Calculated properties

crystal, space group, system, theory, remark, result
amorphous HfO₂ layer between (001)-oriented TiN electrodes with an additional 5.2 oxygen atoms per square nanometre, -, Hf atom (bonded to 6 O at 1.96 to 2.20 Å and 1 N at 2.57 Å; 2.1 Å from the defect's centre; 2.5 Å into the amorphous HfO2 from the electrode's outer plane) at an O vacancy (2.1 Å into the amorphous HfO2 from the electrode's outer plane) in a stack, PBEsol ΔSCF on r2SCAN geometries, "atoms' shifts narrowly missed their lab check; one small model of the interface; the stack has a lower, rebuilt form; includes a wider rearrangement of the stack; atoms move off their sites; the shift's zero is unsure by a few tenths of an eV; the frozen core made Hf's shifts 21% too large in test molecules", "Hf 4f core-level shift (CLS) referenced to the average binding energy 3 to 5.5 Å from the metal in amorphous HfO₂ with the defect absent -0.14 eV; initial-state part of the Hf 4f XPS chemical shift, measured from the mean line position 3–5.5 Å away from the metal in amorphous HfO₂ with the defect absent 0.00 eV; final-state term of ΔE_B(Hf 4f) relative to the mean E_B at 3–5.5 Å from the metal in defect-free amorphous HfO₂ -0.14 eV"
monoclinic ordered Hf₀.₅Zr₀.₅O₂, Pc, "v_O–Hᵢ pair, polar orthorhombic phase, Hf and Zr in alternate (001) planes, charge -1, on the O site with 2 Hf at 2.13 to 2.25 Å and 2 Zr at 2.13 to 2.26 Å, atom: Hf with 1 H at 1.98 Å and 6 O at 2.06 to 2.23 Å, 2.0 Å from the defect", HSE06 ΔSCF on r2SCAN geometries, "such values missed their lab check, which had only other elements; the frozen core may make Hf's shifts 10 to 20% too large", Hf 4f core-level shift relative to the perfect crystal -0.68 eV
monoclinic HfO2, P21/c, "interstitial C, charge +4, atom: Hf with 7 O at 2.06 to 2.27 Å and 1 C at 2.66 Å, 2.7 Å from the defect", r2SCAN ΔSCF, "such values missed their lab check, which had only other elements; the frozen core may make Hf's shifts 10 to 20% too large", "Hf 4f core-level shift relative to the perfect crystal 1.10 eV; Hf 4f BE shift due to initial-state effects, relative to the perfect lattice 1.09 eV; final-state contribution to the Hf 4f core-level shift relative to the perfect crystal 0.01 eV"
m-HfO₂(001) on a-SiO₂, -, Hf atom (bonded to 1 H at 2.00 Å and 7 O at 2.06 to 2.31 Å; bonded to the added H; 4.1 Å into the monoclinic HfO2 from the interface) at interstitial H (charge -1; 4.5 Å into the monoclinic HfO2 from the interface) in a stack, r2SCAN ΔSCF on HSE06 geometries, atoms' shifts narrowly missed their lab check; one small model of the interface; the frozen core made Hf's shifts 21% too large in test molecules, defect-induced shift in the Hf 4f binding energy of the same atom -0.50 eV
amorphous HfO₂/amorphous Al₂O₃ heterostructure, -, Hf atom (bonded to 8 O at 2.03 to 2.76 Å; 2.3 Å into the amorphous HfO2 from the interface) in a stack, PBEsol ΔSCF on HSE06 geometries, atoms' shifts narrowly missed their lab check; one small model of the interface; the frozen core made Hf's shifts 21% too large in test molecules, core-level shift (CLS) of Hf 4f from its mean binding energy at interior sites of the amorphous HfO₂ 0.38 eV; initial-state ΔBE(Hf 4f) vs. mean line in the a-HfO₂ interior 0.40 eV; screening contribution to the Hf 4f binding energy shift relative to the average in the amorphous HfO₂ interior -0.02 eV